Simulation summary

germanium (Ge), Ga(Ge)–V(Ge), at the measured lattice, charge 0, spin 1/2, about Cs symmetry, nucleus: Ge with 4 Ge at 2.45 to 2.47 Å, 4.15 Å from the atom with the most spin | HSE06 (remark: sensitive to the k-mesh; rough, as it's sensitive to the k-mesh; the isotropic part lacks core polarization) | isotropic ⁷³Ge hyperfine constant -13.6 MHz | ⁷³Ge axial hyperfine parameter b (defined by A∥ = a + 2b) -1.93 MHz
rutile GeO2 (space group P42/mnm), Au on Ge's site, charge -1, spin 1, about D2h symmetry, nucleus: Ge with 6 O at 1.81 to 1.92 Å, 3.47 Å from the atom with the most spin, mean of 4 alike | r²SCAN on HSE06 geometries (remark: the isotropic part lacks core polarization) | isotropic ⁷³Ge hyperfine constant -5.92 MHz | ⁷³Ge axial hyperfine parameter b (defined by A∥ = a + 2b) -0.20 MHz